With r2SCAN, we obtain for BaSrReN<sub>3</sub> [#194] a mean net atomic charge of Ba from Bader analysis of 1.47 e, a mean net atomic charge of Sr from Bader analysis of 1.58 e, a mean net atomic charge of Re from Bader analysis of 1.39 e and a mean net atomic charge of N from Bader analysis of -1.48 e.

With r2SCAN, we obtain for Rb<sub>4</sub>BiPa<sub>3</sub>O<sub>12</sub> [#229] a mean net atomic charge of Rb from Bader analysis of 0.84 e, a mean net atomic charge of Bi from Bader analysis of 2.56 e, a mean net atomic charge of Pa from Bader analysis of 2.96 e and a mean net atomic charge of O from Bader analysis of -1.23 e.

With r2SCAN+rVV10, we obtain for C<sub>12</sub>H<sub>18</sub>CdN<sub>2</sub>O<sub>6</sub> [#15] a mean net atomic charge of N from Bader analysis of -0.68 e, a mean net atomic charge of H from Bader analysis of 0.10 e, a mean net atomic charge of Cd from Bader analysis of 1.38 e, a mean net atomic charge of C from Bader analysis of 0.40 e and a mean net atomic charge of O from Bader analysis of -1.10 e.

With r2SCAN, we obtain for Th<sub>2</sub>Pt<sub>3</sub>CuAl<sub>4</sub> [#115] a mean net atomic charge of Th from Bader analysis of 1.87 e, a mean net atomic charge of Pt from Bader analysis of -3.18 e, a mean net atomic charge of Cu from Bader analysis of -1.06 e and a mean net atomic charge of Al from Bader analysis of 1.71 e.

Calculations on TiF [#166] with r2SCAN+U+rVV10 yield a mean net atomic charge of Ti from Bader analysis of 0.80 e and a mean net atomic charge of F from Bader analysis of -0.80 e.

With r2SCAN, we obtain for Y<sub>3</sub>Mg<sub>3</sub>Ag<sub>2</sub>Ga [#189] a mean net atomic charge of Y from Bader analysis of 1.55 e, a mean net atomic charge of Mg from Bader analysis of 1.27 e, a mean net atomic charge of Ag from Bader analysis of -2.66 e and a mean net atomic charge of Ga from Bader analysis of -3.16 e.

With r2SCAN+rVV10, we obtain for C4H4CdN10 [Pbcn] a mean net atomic charge of Cd from Bader analysis of 1.30 e, a mean net atomic charge of C from Bader analysis of 1.55 e, a mean net atomic charge of N from Bader analysis of -0.94 e and a mean net atomic charge of H from Bader analysis of 0.46 e.

Calculations on Fe2O(BO3) [P21/c] with r2SCAN+U yield a mean net atomic charge of Fe from Bader analysis of 1.73 e, a mean net atomic charge of B from Bader analysis of 2.41 e and a mean net atomic charge of O from Bader analysis of -1.47 e.

Calculations on La<sub>2</sub>ScNiIr<sub>2</sub>Sn<sub>3</sub> [#38] with r2SCAN yield a mean net atomic charge of La from Bader analysis of 1.44 e, a mean net atomic charge of Sc from Bader analysis of 1.62 e, a mean net atomic charge of Ni from Bader analysis of -0.75 e, a mean net atomic charge of Ir from Bader analysis of -1.67 e and a mean net atomic charge of Sn from Bader analysis of -0.14 e.

With r2SCAN, we obtain for MnAl [#141] a mean net atomic charge of Mn from Bader analysis of -0.55 e and a mean net atomic charge of Al from Bader analysis of 0.55 e.

With r2SCAN, we obtain for NaZr<sub>2</sub>F<sub>8</sub> [#12] a mean net atomic charge of Na from Bader analysis of 0.93 e, a mean net atomic charge of Zr from Bader analysis of 2.64 e and a mean net atomic charge of F from Bader analysis of -0.78 e.

With r2SCAN+U, we obtain for LiV<sub>2</sub>O<sub>5</sub> [#31] a mean net atomic charge of Li from Bader analysis of 0.93 e, a mean net atomic charge of V from Bader analysis of 2.23 e and a mean net atomic charge of O from Bader analysis of -1.08 e.

With r2SCAN+rVV10, we obtain for C<sub>15</sub>H<sub>13</sub>IN<sub>2</sub>OS [#2] a mean net atomic charge of C from Bader analysis of 0.13 e, a mean net atomic charge of H from Bader analysis of 0.13 e, a mean net atomic charge of O from Bader analysis of -1.21 e, a mean net atomic charge of N from Bader analysis of -1.31 e, a mean net atomic charge of S from Bader analysis of 0.02 e and a mean net atomic charge of I from Bader analysis of 0.13 e.

With r2SCAN+U, we obtain for Cu<sub>3</sub>TiO<sub>4</sub> [#10] a mean net atomic charge of Cu from Bader analysis of 0.81 e, a mean net atomic charge of Ti from Bader analysis of 2.37 e and a mean net atomic charge of O from Bader analysis of -1.20 e.

Calculations on Zr<sub>4</sub>FeRu<sub>3</sub> [#123] with r2SCAN yield a mean net atomic charge of Zr from Bader analysis of 1.48 e, a mean net atomic charge of Fe from Bader analysis of -1.22 e and a mean net atomic charge of Ru from Bader analysis of -1.56 e.

Calculations on C<sub>22</sub>H<sub>34</sub>N<sub>2</sub>Ni<sub>2</sub>O<sub>20</sub> [#2] with r2SCAN+rVV10 yield a mean net atomic charge of N from Bader analysis of -1.14 e, a mean net atomic charge of H from Bader analysis of 0.40 e, a mean net atomic charge of Ni from Bader analysis of 1.36 e, a mean net atomic charge of C from Bader analysis of 0.51 e and a mean net atomic charge of O from Bader analysis of -1.26 e.